| crystal | case | theory | remark | result |
|---|---|---|---|---|
| surface step CH₂CHCHCH₂* + O* → CH₂CHCCH₂* + OH* on the (10-15) face of ruthenium | - | harmonic transition-state theory on rev-vdW-DF2 | this method missed its lab check on barriers | log10 of the forward rate coefficient in s⁻¹ per surface site at 200 °C, for unit coverages of the reactants -6.9; log10 of the forward rate coefficient in s⁻¹ per surface site at 300 °C, for unit coverages of the reactants -3.5; log10 of the forward rate coefficient in s⁻¹ per surface site at 400 °C, for unit coverages of the reactants -1.0; log10 k_b (s⁻¹ per site, unit coverages) at 300 °C 1.9 |
| the reaction MoO2* → MoO* + O* on Mo(110) precovered with 10.7 O per nm² | 1.12 nm² cell | harmonic transition-state theory on r2SCAN+rVV10//rev-vdW-DF2 | the same calculation in rev-vdW-DF2 missed its lab check on clean surfaces' barriers; the layer rearranges into a higher form than its reference, and a lower one may exist; the layer has a lower arrangement that the search missed; the barrier may be too high, as the path starts above the reactants' lowest state; the saddle has no imaginary mode on a rigid slab; the barrier may be too low, as DFT didn't follow the whole path | 200 °C forward rate constant, log10(k/s⁻¹) 3.3; 300 °C forward rate constant, log10(k/s⁻¹) 4.8; 400 °C forward rate constant, log10(k/s⁻¹) 5.8 |
| the reaction Al(CH3)3* → Al(CH3)2* + CH3* on Rh(111) precovered with 7.0 CH3 per nm² | 1.01 nm² cell | harmonic transition-state theory on r2SCAN+rVV10//rev-vdW-DF2 | the same calculation in rev-vdW-DF2 missed its lab check on clean surfaces' barriers; the saddle has no imaginary mode on a rigid slab; the saddle is mainly another motion than the bond's breaking; the slab's lower magnetic state isn't used; may be too fast, as any rise to the separated fragments isn't counted | 200 °C forward rate constant, log10(k/s⁻¹) 4.7; 300 °C forward rate constant, log10(k/s⁻¹) 5.6; 400 °C forward rate constant, log10(k/s⁻¹) 6.1; log10(reaction probability per collision from the gas) at 300 °C, site blocking by the layer ignored -7.5 |